Calculated properties

thermal ALD of W on W(110) from WCl5, then CH3CH2OH, doses: 10 Pa for 2 s then 100 Pa for 10 s, with 5 s purges; a mean-field microkinetic model on optB88-vdW//rev-vdW-DF2 (worse than guessing on published processes) (remark: this model missed its lab check; no growth of W; that may be false, as this functional puts deposition too far uphill); net number of W atoms deposited per unit area per cycle at 100 °C 0.00 atoms/nm²; net number of W atoms deposited per unit area per cycle at 400 °C 0.00 atoms/nm²